First-principles data

According to one-shot HSE06 on r2SCAN+rVV10 orbitals and geometries, an isolated HfO2(111) slab of 5 cation planes built from the cubic P-43m phase (at -6% biaxial strain, bare, held to its symmetry) (remark: this method missed its lab check; keeps its phase only while its symmetry is held; the k-mesh can miss a band edge) has an ionisation energy (from the bulk band edge, polarization's positive face) of 8.36 eV and an ionisation energy (from the bulk band edge, polarization's negative face) of 8.67 eV. According to DFT-r2SCAN, a Ga atom (bonded to 4 O; to 5 O without the defect; 2.39 Å from the defect) at an O vacancy (charge 0; the missing O was bonded to 3 Ga; nearest metals Ga at 1.7 Å, Ga at 1.9 Å, Ga at 2.4 Å, Ga at 2.8 Å and Zn at 3.3 Å) in amorphous InGaZnO4 cooled from the melt at 3 K/ps (remark: such values missed their lab check; a learned potential made the glass) has a quadrupole coupling C_Q of ⁷¹Ga of 31.4 MHz and a field-gradient asymmetry η of 0.38. According to r2SCAN + transition-state theory with r2SCAN vibrations, AuAl2 in Fm-3m (0.2 at.% excess Al) (remark: this method missed its lab check on diffusion in compounds; a lower path may exist) has a Arrhenius activation energy at 300 °C of the net-transport (not tracer) diffusivity of Al of 2.27 eV, a log10 of the net-transport (not tracer) diffusivity of Al in cm²/s at 100 °C of -33.0, a log10 of the net-transport (not tracer) diffusivity of Al in cm²/s at 300 °C of -22.3, a log10 of the net-transport (not tracer) diffusivity of Al in cm²/s at 400 °C of -19.3, a prefactor of the net-transport (not tracer) diffusivity of Al of 0.004 cm²/s and an activation volume of the net-transport (not tracer) diffusivity of Al of -0.34 atomic volumes. According to transition-state theory on rev-vdW-DF2//r2SCAN+rVV10, the reaction Ru(tmm)(CO)3 → C7H5O3Ru* + H* (by C-H scission; Ru(tmm)(CO)3 = tricarbonyl(trimethylenemethane)ruthenium) at a full inhibitor layer of pyridine (bound by pyridine → C5H4N* + ½ H2; 4.6 per nm²) on bare Mo(110) (1.54 nm² cell, gas at 10 Pa) (remark: not checked against measurements; with estimated vibrations) has a Arrhenius activation energy of the reaction from the adsorbed state (250 °C) of 2.18 eV, a log10 of the rate constant of the reaction from the adsorbed state in s⁻¹ (250 °C) of -10.4, a log10 of the reverse rate constant in s⁻¹ (250 °C) of 2.4 and a log10 of the reaction probability per collision (250 °C) of -25.0. At the PBEsol on HSE06 geometries level, a Zn–F defect pair (Zn(Si)–F(i)) in c-silicon (charge +1, spin 1, about Cs symmetry, nucleus: F with 1 Si at 1.64 Å and 1 Zn at 2.09 Å, part of the defect, 3.1 Å from the atom with the most spin) (remark: the ground state is unsure; not fully relaxed; sensitive to the k-mesh) shows a net spin on the atom (in its Voronoi cell) of 0.018 electrons. According to transition-state theory on rev-vdW-DF2//r2SCAN+rVV10, the reaction [C5H9O2]* + HfCl4 → Cl* + [C5H9O2]HfCl3* at a full inhibitor layer of pivalic acid (bound by tBuCOOH → C5H9O2* + ½ H2; 3.8 per nm²) on clean ruthenium (0001) surface (surface cell area 1.57 nm², p = 10 Pa) (remark: not checked against measurements; a product has no bond to the surface, and might desorb; from a constrained structure, not a true saddle; the top may be a constrained point on the way into the layer; with estimated vibrations) has a log10 of the net rate per site in s⁻¹, ignoring competing reactions (150 °C) of -9.5, a log10 of the net rate per site in s⁻¹, ignoring competing reactions (250 °C) of -7.7 and a log10 of the net rate per site in s⁻¹, ignoring competing reactions (350 °C) of -6.4. According to harmonic transition-state theory on rev-vdW-DF2, the reaction CCCC* → 2 C2* on Si-terminated C54-TiSi2(111) (remark: this method missed its lab check on barriers; the surface itself rearranges) has a log10 of the forward rate constant in s⁻¹ (200 °C) of 1.1, a log10 of the forward rate constant in s⁻¹ (300 °C) of 3.2, a log10 of the forward rate constant in s⁻¹ (400 °C) of 4.8 and a log10 of the backward rate constant in s⁻¹ (300 °C, per site at unit coverages) of 3.5. According to transition-state theory on rev-vdW-DF2//r2SCAN+rVV10, the reaction [C5H7O2]* + HfCpCl3 → Cl* + [C5H7O2]Hf(C5H5)Cl2* (HfCpCl3 = trichloro(cyclopentadienyl)hafnium) at a full inhibitor layer of acetylacetone (enol) (bound by Hacac → C5H7O2* + ½ H2; 2.7 per nm²) on clean tungsten (110) surface (surface cell area 1.48 nm², p = 10 Pa) (remark: not checked against measurements; from a constrained structure, not a true saddle; the product can fall back, so it assumes a further step that takes 1 s; with estimated vibrations) has a log10 of the net rate per site in s⁻¹, ignoring competing reactions (150 °C) of -20.2, a log10 of the net rate per site in s⁻¹, ignoring competing reactions (250 °C) of -17.3 and a log10 of the net rate per site in s⁻¹, ignoring competing reactions (350 °C) of -16.8. According to scalar-relativistic ωB97M-V, an isolated pair of neutral Rb and La atoms (lowest electronic state found, relative to the separate atoms) (remark: not checked against measurements) has an interaction energy (1.4 Å apart) of 63.94 eV, an interaction energy (1.5 Å apart) of 45.28 eV, an interaction energy (1.6 Å apart) of 32.39 eV, an interaction energy (1.8 Å apart) of 16.93 eV, an interaction energy (2 Å apart) of 8.679 eV and an interaction energy (2.2 Å apart) of 4.219 eV. According to HSE06 on r2SCAN+rVV10 geometries, Ba-substituted polar orthorhombic ZrO2 with Ba on 3.12% of cation sites and 1.56% of the O sites vacant to compensate it (ε = -1% (biaxial), (111) film, Zr31BaO63 SQS supercell, uniform P reversal, spacer and polar layers trading places) has a calculated band gap (at the transition state) of 5.35 eV. At the DFT-HSE06 level, a Cu interstitial (Cu(i)) in α-quartz silica (charge +2, spin 1/2, about C1 symmetry, nucleus: Si with 4 O at 1.57 to 1.69 Å, 2.76 Å from the atom with the most spin, the higher in isotropic coupling's size of 2 such) (remark: the isotropic part lacks core polarization) shows an isotropic ²⁹Si hyperfine coupling a of 3.87 MHz and an axial ²⁹Si hyperfine coupling b (A∥ = a + 2b) of -0.50 MHz. At the HSE06 on r2SCAN geometries level, an H atom (neighbours In at 1.79 Å (which has 4 O), In at 2.29 Å (3 O); nearest O at 2.71 and 2.71 Å) at an O vacancy holding one H (charge 0; as H on metal; the missing O was bonded to 4 In; nearest metals In at 2.1 Å, In at 2.1 Å, In at 2.6 Å, In at 2.6 Å and In at 2.9 Å) in a-In–Ga–Zn–O with cation ratio In:Ga:Zn = 3:1:1 (remark: not checked against measurements; a learned potential made the glass; it may ionize in a larger cell; this form is never the stable one in HSE06) shows an isotropic ¹H hyperfine coupling of 23.1 MHz, a principal ¹H hyperfine value (smallest in size) of 17.6 MHz, a principal ¹H hyperfine value (middle in size) of 18.1 MHz and a principal ¹H hyperfine value (largest in size) of 33.6 MHz.